First-principles data

When gaseous NH2I (name: iodoamine) is calculated with binary-encounter-Bethe (BEB) theory on Hartree-Fock orbitals with an ωB97M-V threshold (remark: not checked against measurements), the total electron-impact ionization cross section at 10 eV is 0.138 Å², the total electron-impact ionization cross section at 12 eV is 0.887 Å², the total electron-impact ionization cross section at 15 eV is 2.09 Å², the total electron-impact ionization cross section at 20 eV is 3.90 Å², the total electron-impact ionization cross section at 30 eV is 6.12 Å² and the total electron-impact ionization cross section at 50 eV is 7.62 Å².

We ran binary-encounter-Bethe (BEB) theory on Hartree-Fock orbitals with an ωB97M-V threshold on gaseous Ga(OEt) (name: ethoxogallium) (remark: not checked against measurements) and found that its total electron-impact ionization cross section at 10 eV is 0.139 Å², its total electron-impact ionization cross section at 12 eV is 0.563 Å², its total electron-impact ionization cross section at 15 eV is 1.55 Å², its total electron-impact ionization cross section at 20 eV is 3.60 Å², its total electron-impact ionization cross section at 30 eV is 6.60 Å² and its total electron-impact ionization cross section at 50 eV is 9.24 Å².

We ran binary-encounter-Bethe (BEB) theory on Hartree-Fock orbitals with an ωB97M-V threshold on gaseous C(OH)2 (name: dihydroxocarbon) (remark: not checked against measurements) and found that its total electron-impact ionization cross section at 10 eV is 0.0145 Å², its total electron-impact ionization cross section at 12 eV is 0.234 Å², its total electron-impact ionization cross section at 15 eV is 0.567 Å², its total electron-impact ionization cross section at 20 eV is 1.31 Å², its total electron-impact ionization cross section at 30 eV is 2.89 Å² and its total electron-impact ionization cross section at 50 eV is 4.47 Å².

When gaseous AuCl(NH3) (name: amminechlorogold) is calculated with binary-encounter-Bethe (BEB) theory on Hartree-Fock orbitals with an ωB97M-V threshold (remark: not checked against measurements; Hartree-Fock's electronic state may differ from DFT's), the total electron-impact ionization cross section at 10 eV is 0.394 Å², the total electron-impact ionization cross section at 12 eV is 1.35 Å², the total electron-impact ionization cross section at 15 eV is 3.14 Å², the total electron-impact ionization cross section at 20 eV is 5.89 Å², the total electron-impact ionization cross section at 30 eV is 9.65 Å² and the total electron-impact ionization cross section at 50 eV is 12.6 Å².

We ran binary-encounter-Bethe (BEB) theory on Hartree-Fock orbitals with an ωB97M-V threshold on gaseous GeCl2(NEtMe) (name: dichloro(ethylmethylamido)germanium) (remark: not checked against measurements; its ionization threshold is unsure) and found that its total electron-impact ionization cross section at 10 eV is 0.219 Å², its total electron-impact ionization cross section at 12 eV is 0.602 Å², its total electron-impact ionization cross section at 15 eV is 2.31 Å², its total electron-impact ionization cross section at 20 eV is 6.59 Å², its total electron-impact ionization cross section at 30 eV is 12.8 Å² and its total electron-impact ionization cross section at 50 eV is 18.0 Å².

When gaseous Ru(CO)3(PF3) (name: tricarbonyl(trifluorophosphine)ruthenium) is calculated with binary-encounter-Bethe (BEB) theory on Hartree-Fock orbitals with an ωB97M-V threshold (remark: not checked against measurements; Hartree-Fock's electronic state may differ from DFT's), the total electron-impact ionization cross section at 10 eV is 0.267 Å², the total electron-impact ionization cross section at 12 eV is 0.835 Å², the total electron-impact ionization cross section at 15 eV is 1.88 Å², the total electron-impact ionization cross section at 20 eV is 3.97 Å², the total electron-impact ionization cross section at 30 eV is 9.20 Å² and the total electron-impact ionization cross section at 50 eV is 14.6 Å².

When gaseous MoOBr3 (name: tribromooxomolybdenum) is calculated with binary-encounter-Bethe (BEB) theory on Hartree-Fock orbitals with an ωB97M-V threshold (remark: not checked against measurements; its ionization threshold is unsure; Hartree-Fock's electronic state may differ from DFT's), the total electron-impact ionization cross section at 10 eV is 0.0938 Å², the total electron-impact ionization cross section at 12 eV is 0.357 Å², the total electron-impact ionization cross section at 15 eV is 2.35 Å², the total electron-impact ionization cross section at 20 eV is 6.32 Å², the total electron-impact ionization cross section at 30 eV is 11.4 Å² and the total electron-impact ionization cross section at 50 eV is 15.2 Å².

When gaseous Te(OMe)2 (name: dimethoxotellurium) is calculated with binary-encounter-Bethe (BEB) theory on Hartree-Fock orbitals with an ωB97M-V threshold (remark: not checked against measurements), the total electron-impact ionization cross section at 10 eV is 0.511 Å², the total electron-impact ionization cross section at 12 eV is 1.07 Å², the total electron-impact ionization cross section at 15 eV is 2.32 Å², the total electron-impact ionization cross section at 20 eV is 4.83 Å², the total electron-impact ionization cross section at 30 eV is 8.81 Å² and the total electron-impact ionization cross section at 50 eV is 12.2 Å².

We ran binary-encounter-Bethe (BEB) theory on Hartree-Fock orbitals with an ωB97M-V threshold on gaseous AlH2I (name: dihydridoiodoaluminium) (remark: not checked against measurements) and found that its total electron-impact ionization cross section at 10 eV is 0.0422 Å², its total electron-impact ionization cross section at 12 eV is 0.800 Å², its total electron-impact ionization cross section at 15 eV is 2.60 Å², its total electron-impact ionization cross section at 20 eV is 5.18 Å², its total electron-impact ionization cross section at 30 eV is 7.92 Å² and its total electron-impact ionization cross section at 50 eV is 9.29 Å².

We ran binary-encounter-Bethe (BEB) theory on Hartree-Fock orbitals with an ωB97M-V threshold on gaseous Cu(acac) (name: (acetylacetonato)copper) (remark: not checked against measurements; its ionization threshold is unsure; Hartree-Fock's electronic state may differ from DFT's) and found that its total electron-impact ionization cross section at 10 eV is 0.366 Å², its total electron-impact ionization cross section at 12 eV is 0.829 Å², its total electron-impact ionization cross section at 15 eV is 1.81 Å², its total electron-impact ionization cross section at 20 eV is 4.64 Å², its total electron-impact ionization cross section at 30 eV is 9.44 Å² and its total electron-impact ionization cross section at 50 eV is 14.2 Å².

When gaseous GeMe3(OH) (name: hydroxytrimethylgermane) is calculated with binary-encounter-Bethe (BEB) theory on Hartree-Fock orbitals with an ωB97M-V threshold (remark: not checked against measurements), the total electron-impact ionization cross section at 10 eV is 0.00805 Å², the total electron-impact ionization cross section at 12 eV is 0.340 Å², the total electron-impact ionization cross section at 15 eV is 1.24 Å², the total electron-impact ionization cross section at 20 eV is 4.34 Å², the total electron-impact ionization cross section at 30 eV is 8.90 Å² and the total electron-impact ionization cross section at 50 eV is 12.7 Å².

When gaseous Se(SiMe3) (name: (trimethylsilyl)selenium) is calculated with binary-encounter-Bethe (BEB) theory on Hartree-Fock orbitals with an ωB97M-V threshold (remark: not checked against measurements), the total electron-impact ionization cross section at 10 eV is 0.238 Å², the total electron-impact ionization cross section at 12 eV is 0.939 Å², the total electron-impact ionization cross section at 15 eV is 2.67 Å², the total electron-impact ionization cross section at 20 eV is 6.52 Å², the total electron-impact ionization cross section at 30 eV is 11.6 Å² and the total electron-impact ionization cross section at 50 eV is 15.4 Å².